Computed values

Within PBEsol, AlGa2In3P2As4 (#1) is found to have a heat of formation of -0.3 eV/atom.

FeNa2Br4 (#65) was studied in HSE06, where its ρ equals 3.447 g cm⁻³, its mean nearest-neighbour (NN) spacing equals 2.739 Å, its lattice constant a equals 8.660 Å, its b lattice parameter equals 11.67 Å, its c equals 4.019 Å and its mean bond length at the Na site for 6-fold coordination equals 2.958 Å.

ZrTiPt2Si2 (P-4m2) (-2.4% biaxial strain in the (100) plane, other dimensions held) was studied in MACE-MPA-0+D3(BJ) (machine-learned potential), where its energy relative to the unstrained structure equals 29.48 meV per atom and its mean in-plane stress (negative in compression) equals -11.89 GPa.

Within HSE06, GaSc2AlN4 (Pmmm) is found to have a S-wave velocity of the polycrystalline material of 5.823 km s⁻¹ and a Debye temperature from elastic constants of 883.3 K.

α-tungsten monocarbide ((11-20) biaxial strain, ε∥ = +3%, ε⊥ = 0) was studied in HSE06, where its near-Fermi-level density of states (DOS, window half-width ≈ 0.2 eV) equals 0.083 states/eV per atom, its energy relative to the unstrained structure equals 59.17 meV per atom and its mean in-plane stress (negative in compression) equals 28.74 GPa.

Mg2RbCsSb2 (#99) was studied in r2SCAN+D3(BJ), where its total (electronic + ionic) dielectric constant equals 11.

Within SCAN+rVV10, Ge3SeS5 (#146) is found to have a calculated smallest direct gap of 0.882 eV.

Within optPBE-vdW, Hg4ZnS5 (I-4m2) (+1% uniaxial strain along [100]) is found to have a calculated VBM–CBM gap of 0.0 eV.

Within PBEsol, AgCuBa2O8 (#1) (remark: doubtful: it relaxed to a cell whose proportions differ from the given one's by over 8%) is found to have a total (electronic + ionic) dielectric constant of 13.

TiCd2 (P6/mmm) was studied in optB86b-vdW+SOC, where its net spin moment equals 0.0 μB per atom.

Within PBEsol+SOC, Co3RuGeSi3 (R3) is found to have a net spin moment of 0.1 μB per atom.

Zn3CdSe4 (#160) (under biaxial strain of +1.2% in the (11-20) plane) was studied in r2SCAN+D3(BJ), where its mean atomic volume equals 24 Å³ per atom.

When Fe2O3 (R-3c) is measured, the saturation moment per atom is 0.002 μB (α (hematite), in a saturating field, along perpendicular to [111], weak ferromagnetic moment of canted antiferromagnet). iron sesquioxide (#167) was studied in LAK (remark: doubtful: the result may owe much to the strain of another method's geometry), where its net spin moment equals 2.0 μB per atom.

AlInMgTe4 (#82) was studied in PBEsol, where its lowest zone-centre optic mode frequency (negative when imaginary) equals 50.75 cm^-1, its orientationally averaged electronic relative permittivity εr,∞ equals 8.094, its orientation-averaged phonon thermal conductivity at room temperature equals 2.558 W m-1 K-1, its phonon thermal conductivity perpendicular to the c-axis at room temperature equals 2.216 W m-1 K-1, its lattice contribution to the c-axis thermal conductivity at room temperature equals 3.244 W m-1 K-1 and its lattice thermal conductivity (κxx + κyy + κzz)/3 at room temperature with one isotope per element equals 2.597 W m-1 K-1.

Re4S5Se3 (#8) was studied in optB88-vdW (remark: doubtful: it includes the strain energy of another functional's geometry), where its heat of formation equals -0.4 eV/atom.

Within PBEsol, CdHgZn2Te3Se (Cm) is found to have a mean atomic volume of 30 Å³ per atom.

HfZrNbN3 (P-6m2) was studied in r²SCAN, where its ρ(300 K) equals 60 μΩ cm.

SnSi7 (#115) was studied in TPSS, where its mean atomic volume equals 22 Å³ per atom.

Y6N3S2O (#12) was studied in HSE12s+SOC, where its calculated VBM–CBM gap equals 0.0 eV.

MgCs2I2Cl2 (#139) (ε_[100] = -2.25%, uniaxial) was studied in HSE06, where its mean atomic volume equals 38 Å³ per atom.

Within r²SCAN, Al2Co3Zn (#123) is found to have a ρ0 × λ (∥ c) of 20.93 10⁻¹⁶ Ω m².

AgSc3Lu2Se8 (#160) was studied in MACE-MPA-0 (machine-learned potential), where its shear modulus (VRH average) equals 13.36 GPa, its Young's modulus E in the Hill approximation equals 36.98 GPa, its C11 equals 72.22 GPa, its C12 equals 42.32 GPa, its C13 equals 41.42 GPa and its C33 equals 83.06 GPa.

Within PBEsol+DMFT, spinel V2MgO4 (under biaxial strain of +2% in the (001) plane) (remark: not the ground state) is found to have a calculated VBM–CBM gap of 0.0 eV.

PbInScI6 (#149) was studied in rSCAN, where its calculated smallest direct gap equals 2.373 eV.

Within PBEsol, SnTaTi2 (#40) is found to have a calculated VBM–CBM gap of 0.0 eV.

Within DD-PBE0+SOC, BiGaSr2O6 (#12) (constrained to the Sr2AuBiO6 lattice) is found to have a calculated smallest direct gap of 2.456 eV.

ZnSr2O2Cl2 (#139) was studied in HISS, where its mean atomic volume equals 18 Å³ per atom.

CdPt5Sb (P4/mmm) was studied in r2SCAN+D3(BJ)-ATM, where its mean atomic volume equals 17 Å³ per atom.

Within r²SCAN, RhLiS2 (#164) ([0001]–[1-100] shear strain: +3%) is found to have an energy relative to the unstrained structure of 1.404 meV per atom and a τ of 0.947 GPa.

In3NiCu (#156) was studied in PBEsol, where its mean atomic volume equals 18 Å³ per atom.

Lu4Ir2AgAuC2 (I4/mmm) (+3.38% shear strain between [100] and [001]) was studied in PBEsol (remark: without LO-TO splitting), where its highest-frequency Γ mode without LO–TO splitting equals 1005 cm^-1.

Within HSE06, CrB-type YGe (Cmcm) (-2.4% uniaxial strain along [100]) (remark: without LO-TO splitting) is found to have a highest-frequency Γ mode without LO–TO splitting of 215 cm^-1.